Calculated properties

ScNbO4 [C2/m], electron transport by r2SCAN+SOC -> highest power factor over relaxation time (300 K) 5.0 ×10¹⁰ W/(m K² s), highest power factor over relaxation time (600 K) 14 ×10¹⁰ W/(m K² s), highest power factor over relaxation time (900 K) 22 ×10¹⁰ W/(m K² s)
CsB3O5 [P2_12_12_1], valence-band holes by r2SCAN+SOC (remark: The holes are so heavy that they may hop rather than move in bands, which the calculation assumes) -> highest power factor over relaxation time (300 K) 5.3 ×10¹⁰ W/(m K² s), highest power factor over relaxation time (600 K) 6.4 ×10¹⁰ W/(m K² s), highest power factor over relaxation time (900 K) 6.4 ×10¹⁰ W/(m K² s)
Bi2Te2S [P21/m], holes by HSE06+SOC -> highest power factor over relaxation time (300 K) 17 ×10¹⁰ W/(m K² s), highest power factor over relaxation time (600 K) 28 ×10¹⁰ W/(m K² s), highest power factor over relaxation time (900 K) 32 ×10¹⁰ W/(m K² s)
ThAl4C4 [I4/m], electrons by r2SCAN+SOC (remark: The undoped crystal's own electrons and holes change the coefficient by 10 μV/K or more up to 10¹⁹ per cm³ at 300 K, up to 10²⁰ at 600 K and up to 10²⁰ at 900 K, and the second set's often at heavier doping and lower temperature too. Those values hang on the gap, and on giving electrons and holes the same relaxation time. r2SCAN usually makes a gap too narrow. HSE06 gives these bands a gap of 0.35 eV) -> highest power factor over relaxation time (300 K) 12 ×10¹⁰ W/(m K² s), highest power factor over relaxation time (600 K) 23 ×10¹⁰ W/(m K² s), highest power factor over relaxation time (900 K) 31 ×10¹⁰ W/(m K² s)
Y2TeO6 [P2_12_12_1], valence-band holes by r2SCAN+SOC (remark: The holes are so heavy that they may hop rather than move in bands, which the calculation assumes) -> highest power factor over relaxation time (300 K) 5.5 ×10¹⁰ W/(m K² s), highest power factor over relaxation time (600 K) 5.2 ×10¹⁰ W/(m K² s), highest power factor over relaxation time (900 K) 4.7 ×10¹⁰ W/(m K² s)
InAlSe2 [C2/c], electron transport by HSE06+SOC -> highest power factor over relaxation time (with a coefficient of at least 100 microvolt per K, 600 K) 8.3 ×10¹⁰ W/(m K² s), highest power factor over relaxation time (with a coefficient of at least 100 microvolt per K, 900 K) 18 ×10¹⁰ W/(m K² s)
Al3O3(PO4) [R3m], electron transport by r2SCAN+SOC -> highest power factor over relaxation time (300 K) 2.8 ×10¹⁰ W/(m K² s), highest power factor over relaxation time (600 K) 7.7 ×10¹⁰ W/(m K² s), highest power factor over relaxation time (900 K) 14 ×10¹⁰ W/(m K² s)
Cu2Ga2TeS3 [C2], electron transport by HSE06+SOC -> highest power factor over relaxation time (300 K) 1.6 ×10¹⁰ W/(m K² s), highest power factor over relaxation time (600 K) 4.5 ×10¹⁰ W/(m K² s), highest power factor over relaxation time (900 K) 12 ×10¹⁰ W/(m K² s)
YSc2N3 [P-3m1], electron transport by HSE06+SOC -> highest power factor over relaxation time (300 K) 9.9 ×10¹⁰ W/(m K² s), highest power factor over relaxation time (600 K) 27 ×10¹⁰ W/(m K² s), highest power factor over relaxation time (900 K) 48 ×10¹⁰ W/(m K² s)
C12H12CdN12 [P-1], electron transport by r2SCAN+SOC -> highest power factor over relaxation time (300 K) 6.6 ×10¹⁰ W/(m K² s), highest power factor over relaxation time (600 K) 9.2 ×10¹⁰ W/(m K² s), highest power factor over relaxation time (900 K) 9.7 ×10¹⁰ W/(m K² s)
beta-Mg2P2O7 [C2/m], electron transport by r2SCAN+SOC -> highest power factor over relaxation time (300 K) 2.9 ×10¹⁰ W/(m K² s), highest power factor over relaxation time (600 K) 8.0 ×10¹⁰ W/(m K² s), highest power factor over relaxation time (900 K) 14 ×10¹⁰ W/(m K² s)
BaP2O6 [P2_12_12_1], valence-band holes by HSE06+SOC (remark: The holes are so heavy that they may hop rather than move in bands, which the calculation assumes) -> highest power factor over relaxation time (300 K) 10 ×10¹⁰ W/(m K² s), highest power factor over relaxation time (600 K) 12 ×10¹⁰ W/(m K² s), highest power factor over relaxation time (900 K) 12 ×10¹⁰ W/(m K² s)
Rb2Al2Sb2O7 [P-3m1], valence-band holes by r2SCAN+SOC -> highest power factor over relaxation time (300 K) 14 ×10¹⁰ W/(m K² s), highest power factor over relaxation time (600 K) 17 ×10¹⁰ W/(m K² s), highest power factor over relaxation time (900 K) 17 ×10¹⁰ W/(m K² s)
BaSc2F8 [C2/m], electrons by r2SCAN+SOC (remark: The electrons are so heavy that they may hop rather than move in bands, which the calculation assumes) -> highest power factor over relaxation time (300 K) 12 ×10¹⁰ W/(m K² s), highest power factor over relaxation time (600 K) 20 ×10¹⁰ W/(m K² s), highest power factor over relaxation time (900 K) 22 ×10¹⁰ W/(m K² s)
PdSnSe3 [C2/m], electron transport by r2SCAN+SOC (remark: The undoped crystal's own electrons and holes change the coefficient by 10 μV/K or more up to 10¹⁸ per cm³ at 900 K, and the second set's often at heavier doping and lower temperature too. Those values hang on the gap, and on giving electrons and holes the same relaxation time. r2SCAN usually makes a gap too narrow. HSE06 gives these bands a gap of 1.42 eV) -> highest power factor over relaxation time (300 K) 6.0 ×10¹⁰ W/(m K² s), highest power factor over relaxation time (600 K) 19 ×10¹⁰ W/(m K² s), highest power factor over relaxation time (900 K) 34 ×10¹⁰ W/(m K² s)
SrGa2SiO6 [C2/c], electron transport by HSE06+SOC -> highest power factor over relaxation time (300 K) 2.7 ×10¹⁰ W/(m K² s), highest power factor over relaxation time (600 K) 7.6 ×10¹⁰ W/(m K² s), highest power factor over relaxation time (900 K) 14 ×10¹⁰ W/(m K² s)
Cd3ZnTe4 [I-42m], electron transport by r2SCAN+SOC -> highest power factor over relaxation time (300 K) 1.2 ×10¹⁰ W/(m K² s), highest power factor over relaxation time (600 K) 3.2 ×10¹⁰ W/(m K² s), highest power factor over relaxation time (900 K) 5.9 ×10¹⁰ W/(m K² s)
Ag2TeSe2S [Cc], electron transport by r2SCAN+SOC (remark: The undoped crystal's own electrons and holes change the coefficient by 10 μV/K or more up to 10¹⁹ per cm³ at 900 K, and the second set's often at heavier doping and lower temperature too. Those values hang on the gap, and on giving electrons and holes the same relaxation time. r2SCAN usually makes a gap too narrow. HSE06 gives these bands a gap of 1.24 eV) -> highest power factor over relaxation time (300 K) 9.9 ×10¹⁰ W/(m K² s), highest power factor over relaxation time (600 K) 25 ×10¹⁰ W/(m K² s), highest power factor over relaxation time (900 K) 33 ×10¹⁰ W/(m K² s)
ZnInAlSe4 [I-4], electrons by HSE06+SOC -> highest power factor over relaxation time (with a coefficient of at least 100 microvolt per K, 300 K) 1.8 ×10¹⁰ W/(m K² s), highest power factor over relaxation time (with a coefficient of at least 100 microvolt per K, 600 K) 5.0 ×10¹⁰ W/(m K² s), highest power factor over relaxation time (with a coefficient of at least 100 microvolt per K, 900 K) 11 ×10¹⁰ W/(m K² s)
Zr3TiS8 [R-3m], electron transport by r2SCAN+SOC (remark: The undoped crystal's own electrons and holes change the coefficient by 10 μV/K or more up to 10¹⁸ per cm³ at 600 K and up to 10¹⁹ at 900 K, and the second set's often at heavier doping and lower temperature too. Those values hang on the gap, and on giving electrons and holes the same relaxation time. r2SCAN usually makes a gap too narrow. HSE06 gives these bands a gap of 1.28 eV) -> highest power factor over relaxation time (with a coefficient of at least 100 microvolt per K, 300 K) 13 ×10¹⁰ W/(m K² s)
Mg(H2PO4)2·4H2O [P-1], electrons by r2SCAN+SOC -> highest power factor over relaxation time (300 K) 3.0 ×10¹⁰ W/(m K² s), highest power factor over relaxation time (600 K) 8.2 ×10¹⁰ W/(m K² s), highest power factor over relaxation time (900 K) 15 ×10¹⁰ W/(m K² s)
Ca2Si5N8 [Cc], valence-band holes by HSE06+SOC -> highest power factor over relaxation time (300 K) 10 ×10¹⁰ W/(m K² s), highest power factor over relaxation time (600 K) 15 ×10¹⁰ W/(m K² s), highest power factor over relaxation time (900 K) 16 ×10¹⁰ W/(m K² s)
Al2Te5 [C2/m], electrons by r2SCAN+SOC (remark: The undoped crystal's own electrons and holes change the coefficient by 10 μV/K or more up to 10¹⁸ per cm³ at 900 K, and the second set's often at heavier doping and lower temperature too. Those values hang on the gap, and on giving electrons and holes the same relaxation time. r2SCAN usually makes a gap too narrow. HSE06 gives these bands a gap of 1.38 eV) -> highest power factor over relaxation time (300 K) 6.3 ×10¹⁰ W/(m K² s), highest power factor over relaxation time (600 K) 20 ×10¹⁰ W/(m K² s), highest power factor over relaxation time (900 K) 37 ×10¹⁰ W/(m K² s)
B-type Y2O3, electron transport by r2SCAN+SOC -> highest power factor over relaxation time (300 K) 4.4 ×10¹⁰ W/(m K² s), highest power factor over relaxation time (600 K) 12 ×10¹⁰ W/(m K² s), highest power factor over relaxation time (900 K) 20 ×10¹⁰ W/(m K² s)